Computed values

| Compound | Functional | Remark | ΔH_rxn at 298 K [kJ/mol] |
|---|---|---|---|
| gas-phase ligand-exchange reaction TaH(CH3)2Cl2 + BH3 → TaH2(CH3)Cl2 + BH2CH3 | r2SCAN-D4//ωB97X-D3(BJ) | not checked against measurements | -7.8 |